Calculated properties

With PBEsol on HSE06 geometries, we obtain for a missing magnesium atom in rock-salt magnesium monoxide (charge +2, spin 2, about D4h symmetry, nucleus: Mg with 6 O at 2.06 to 2.11 Å, 4.74 Å from the atom with the most spin, mean of 2 alike) (remark: HSE06, which gave the structure, may spread the hole too far; not a gapped ground state in this method; the isotropic part lacks core polarization) an isotropic part of the ²⁵Mg hyperfine tensor of 0.34 MHz and a b(²⁵Mg) = (A∥ − a)/2 of -0.10 MHz.